| Compound | Symmetry | System | Theory | Remark | Result |
|---|---|---|---|---|---|
| cubic zirconium monophosphide | - | - | rSCAN | - | density of states within about 0.2 eV of the Fermi level 0.455 states/eV per atom; mean Fermi velocity 8.048 10⁵ m/s |
| orthorhombic MoN4Ti3 | Pmmm, orthorhombic | - | r²SCAN | - | density of states within about 0.2 eV of the Fermi level 0.495 states/eV per atom |
| hexagonal BCuNb | P-62m, hexagonal | - | HISS | - | density of states within about 0.2 eV of the Fermi level 0.321 states/eV per atom |
| AlB2-type magnesium diboride | - | uniaxial [11-20] strain of +3%, laterally clamped | HSE06 | - | density of states within about 0.2 eV of the Fermi level 0.188 states/eV per atom; mean Fermi velocity 9.486 10⁵ m/s; energy relative to the unstrained cell 11.20 meV/atom; uniaxial stress, positive in tension 12.81 GPa |
| orthorhombic LuPt | Cmcm, orthorhombic | - | PBEsol | - | density of states within about 0.2 eV of the Fermi level 0.621 states/eV per atom; mean Fermi velocity 5.140 10⁵ m/s; Drude plasma energy (mean over directions) 5.184 eV; resistivity times mean free path, ρλ (mean over directions) 11.27 10⁻¹⁶ Ω m² |
| K2YRuO6 | Fm-3m | - | r²SCAN | - | density of states within about 0.2 eV of the Fermi level 0.432 states/eV per atom; shear modulus (Hill average) 72.22 GPa; Young's modulus (Hill average) 183.0 GPa; elastic constant C11 287.4 GPa; elastic constant C12 52.84 GPa; elastic constant C44 51.64 GPa |
| orthorhombic Ni4PbSc | Cmmm, orthorhombic | fixed ScNi4Ga cell | HSE03 | - | density of states within about 0.2 eV of the Fermi level 0.566 states/eV per atom |
| tetragonal AgNi2Ta | P4/mmm, tetragonal | - | PBEsol | - | density of states within about 0.2 eV of the Fermi level 1.084 states/eV per atom; mean Fermi velocity 2.276 10⁵ m/s; shear modulus (Hill average) 43.91 GPa; Young's modulus (Hill average) 121.2 GPa; elastic constant C11 191.1 GPa; elastic constant C12 165.0 GPa |
| tetragonal AgAu2CoIn2 | P-4m2, tetragonal | - | r²SCAN+rVV10 | not the ground state | density of states within about 0.2 eV of the Fermi level 0.392 states/eV per atom; spin polarisation near the Fermi level -11.56 %; largest spin moment on one atom 2.071 μB |
| cubic RhZn | Pm-3m, cubic | - | LDA | - | density of states within about 0.2 eV of the Fermi level 0.766 states/eV per atom; mean Fermi velocity 4.787 10⁵ m/s; Drude plasma energy (mean over directions) 7.276 eV; resistivity times mean free path, ρλ (mean over directions) 7.145 10⁻¹⁶ Ω m² |
| rhombohedral MoPd3 | R-3m, rhombohedral | - | HSE06 | - | density of states within about 0.2 eV of the Fermi level 0.691 states/eV per atom; mean Fermi velocity 5.767 10⁵ m/s |
| hexagonal Al2Hf6Pt | P-62m, hexagonal | (11-20)-plane biaxial strain: -3%, cell clamped out of plane | HSE06 | - | density of states within about 0.2 eV of the Fermi level 0.543 states/eV per atom; energy relative to the unstrained cell 36.10 meV/atom; mean in-plane stress, positive in tension -10.23 GPa |